{"compound": "GeF₃-H oxidation at the Ge-H bond (oxidant: HO₂⁻, solvent: water)", "system": "3 further explicit waters, etchant at 1 mol/L, multistep oxidation", "method": "DLPNO-CCSD(T)/CBS//B3LYP-D4 plus ωB97M-V/SMD solvation", "remark": "this method missed its lab check; no saddle was found, so a constrained structure stands in for it; in ωB97M-V/SMD it lies below a neighboring minimum, so is no barrier from that side", "first transition-state free energy referenced to the reactants at infinite separation (germanium–oxygen bond formation, 25 °C) [kJ/mol]": 29.0}
{"compound": "the aqueous cleavage of the Si-Ge bond of SiH2(GeH3)-GeH3 (a cluster model of SiGe) by OH⁻ with N(CH3)4⁺", "system": "3 further explicit waters, etchant at 1 mol/L, its parts already together, associative path", "method": "r²SCAN-D4/SMD//B3LYP-D4", "remark": "this method missed its lab check; a structure keeps a stray imaginary mode; the vibrations don't confirm a saddle", "first transition-state free energy referenced to the reactants at infinite separation (silicon–oxygen bond formation, 25 °C) [kJ/mol]": 50.0}
{"compound": "the aqueous cleavage of the Si-Cl bond of Si(SiH3)3-Cl (a cluster model of silicon after a halogen's etch) by acid hydrolysis with H3O⁺", "system": "3 further explicit waters, etchant at 1 mol/L, associative path", "method": "PBE0-D3(BJ)/SMD//B3LYP-D4", "remark": "this method missed its lab check; in ωB97M-V/SMD it lies below a neighboring minimum, so is no barrier from that side; probably too high, as the hydronium must stay beside the bond", "first transition-state free energy referenced to the reactants at infinite separation (silicon–oxygen bond formation, 25 °C) [kJ/mol]": 63.7}
{"compound": "Si–O bond cleavage in SiF₃-OSiH₃ (SiO₂ cluster model) by OH⁻ and N(CH₃)₄⁺ in aqueous solution", "system": "3 further explicit waters, etchant at 1 mol/L, its parts already together, associative path", "method": "LC-ωPBE-D3(BJ)/SMD//B3LYP-D4", "remark": "this method missed its lab check; no saddle was found, so a constrained structure stands in for it; in ωB97M-V/SMD it lies below a neighboring minimum, so is no barrier from that side", "Gibbs energy of activation for TS1 measured from the separated reactants (Si-O formation and H transfer, 25 °C) [kJ/mol]": 28.3}
{"compound": "the aqueous oxidation of the Ge-Si bond of Ge(SiH3)(OH)2-SiH3 (a cluster model of SiGe) by HO2⁻", "system": "3 further explicit waters, etchant at 1 mol/L, multistep oxidation", "method": "LC-ωPBE-D3(BJ)/SMD//B3LYP-D4", "remark": "this method missed its lab check; no saddle was found, so a constrained structure stands in for it", "first transition-state free energy referenced to the reactants at infinite separation (germanium–oxygen bond formation, 25 °C) [kJ/mol]": 26.8}
{"compound": "the aqueous cleavage of the Si-O bond of Si(OSiH3)2(CH3)-OSiH3 (a cluster model of a low-k organosilicate) by HF2⁻ with NH4⁺", "system": "3 further explicit waters, etchant at 1 mol/L, its parts already together, associative path", "method": "LC-ωPBE-D3(BJ)/SMD//B3LYP-D4", "remark": "this method missed its lab check; in ωB97M-V/SMD it lies below a neighboring minimum, so is no barrier from that side", "first transition-state free energy referenced to the reactants at infinite separation (silicon–fluorine bond formation, 25 °C) [kJ/mol]": 68.3, "G(TS2) − G(separated reactants) for Si–O bond breaking with H transfer at 25 °C [kJ/mol]": 66.7}
{"compound": "the aqueous cleavage of the In-Sb bond of In(OH)2(H2O)-SbH2 (a cluster model of InSb) by OH⁻", "system": "3 further explicit waters, etchant at 1 mol/L, hydrolysis", "method": "r²SCAN-D4/SMD//B3LYP-D4", "remark": "this method missed its lab check; no saddle was found, so a constrained structure stands in for it; includes the metal's uptake of water; the metal may hold too few waters", "G(TS1) − G(separated reactants) for In-O formation and In-Sb cleavage at 25 °C [kJ/mol]": 63.8}
{"compound": "rupture of the Ge–H bond in GeH₂(GeH₃)-H (a cluster representing germanium) on reaction with OH⁻ in aqueous medium", "system": "3 further explicit waters, etchant at 1 mol/L, direct path with no adduct", "method": "LC-ωPBE-D3(BJ)/SMD//B3LYP-D4", "remark": "this method missed its lab check; no saddle was found, so a constrained structure stands in for it", "Gibbs energy of the first transition state relative to the separated reactants (Ge-O forms, Ge-H breaks and H transfer, 25 °C) [kJ/mol]": 132.3}
{"compound": "splitting of NbO(OH)₂-ONbO(OH)₂ (Nb₂O₅ model cluster) at the Nb–O bond by H₂O₂ (its O–O bond remaining unbroken) under aqueous conditions", "system": "3 further explicit waters, etchant at 1 mol/L, a path on which the metal first binds the new group", "method": "ωB97M-V/C-PCM//B3LYP-D4", "remark": "this method missed its lab check; in ωB97M-V/SMD it lies below a neighboring minimum, so is no barrier from that side; includes the metal's uptake of water; the metal may hold too few waters; forms with a further bridge, which can be much lower, were left out", "first transition-state free energy referenced to the reactants at infinite separation (niobium–oxygen bond formation, 25 °C) [kJ/mol]": -26.0, "free energy of the third transition state (Nb–O bond forming, hydrogen transfer) with respect to the isolated reactants at 25 °C [kJ/mol]": -48.2}
{"compound": "aqueous cleavage of the Si-O bond of SiF2-O in the ring SiF2O(SiH2O) (a cluster model of strained SiO2) by F⁻", "system": "3 further explicit waters, etchant at 1 mol/L, associative path", "method": "ωB97M-V/C-PCM//B3LYP-D4", "remark": "this method missed its lab check; no saddle was found, so a constrained structure stands in for it; in ωB97M-V/SMD it lies below a neighboring minimum, so is no barrier from that side", "first transition-state free energy referenced to the reactants at infinite separation (silicon–fluorine bond formation, 25 °C) [kJ/mol]": 37.6}
{"compound": "Ge-Si bond breaking by HF(aq) in SiGe modeled as a Ge(OH)₃-SiH₃ cluster", "system": "3 further explicit waters, etchant at 1 mol/L, associative path", "method": "PBE0-D3(BJ)/SMD//B3LYP-D4", "remark": "this method missed its lab check; in ωB97M-V/SMD it lies below a neighboring minimum, so is no barrier from that side", "G(TS1) − ΣG(isolated reactants) at 25 °C (Ge–F bond formation and 2 H transfers) [kJ/mol]": 41.3, "Gibbs energy of the Ge–Si cleavage transition state (TS2) at 25 °C measured from the reactants at infinite separation [kJ/mol]": 161.8, "ΔG(separated reactants → TS3) at 25 °C with 2 H transfers in TS3 [kJ/mol]": 157.8}
{"compound": "Ge-Si bond breaking by H₃PO₄(aq) in SiGe modeled as a Ge(SiH₃)(OH)₂-SiH₃ cluster", "system": "3 further explicit waters, etchant at 1 mol/L, direct path with no adduct", "method": "r²SCAN-D4/SMD//B3LYP-D4", "remark": "this method missed its lab check; no saddle was found, so a constrained structure stands in for it", "ΔG‡(TS1) from separated reactants for Ge–O formation, Ge–Si cleavage and H transfer at 25 °C [kJ/mol]": 146.5}
{"compound": "the aqueous cleavage of the Ge-O bond of GeH3-OH by F⁻", "system": "3 further explicit waters, etchant at 1 mol/L, associative path", "method": "LC-ωPBE-D3(BJ)/SMD//B3LYP-D4", "remark": "this method missed its lab check; no saddle was found, so a constrained structure stands in for it", "first transition-state free energy referenced to the reactants at infinite separation (germanium–fluorine bond formation, 25 °C) [kJ/mol]": 50.0, "G(TS2) − G(separated reactants) for Ge–O bond breaking with H transfer at 25 °C [kJ/mol]": 87.5}
{"compound": "Si(OSiH₃)₃-CH₃ + H₂O₂ reaction in water (Si–C bond oxidation, low-k OSG cluster model)", "system": "3 further explicit waters, etchant at 1 mol/L, multistep oxidation", "method": "ωB97M-V/C-PCM//B3LYP-D4", "remark": "this method missed its lab check; in ωB97M-V/SMD it lies below a neighboring minimum, so is no barrier from that side", "G(TS1) − ΣG(isolated reactants) at 25 °C (Si–O bond formation and 2 H transfers) [kJ/mol]": 111.9}
{"compound": "aqueous cleavage of the B-N bond of B(OH)2-NHB(NH2)2 (a cluster model of boron nitride) by water", "system": "3 further explicit waters, in pure water, associative path", "method": "ωB97M-V/SMD//B3LYP-D4", "remark": "this method missed its lab check; in ωB97M-V/SMD it lies below a neighboring minimum, so is no barrier from that side", "first transition-state free energy referenced to the reactants at infinite separation (boron–oxygen bond formation, 25 °C) [kJ/mol]": 58.4}
{"compound": "hydrolytic scission of the Si–O linkage of Si(NH₂)₂(OH)-OSiH₃, a molecular model of silicon oxynitride, facilitated by H₃PO₄ in aqueous medium", "system": "3 further explicit waters, etchant at 1 mol/L, associative path", "method": "PBE0-D3(BJ)/SMD//B3LYP-D4", "remark": "this method missed its lab check; the vibrations don't confirm a saddle", "Gibbs energy of activation for TS1 measured from the separated reactants (Si-O formation and H transfer, 25 °C) [kJ/mol]": 5.5}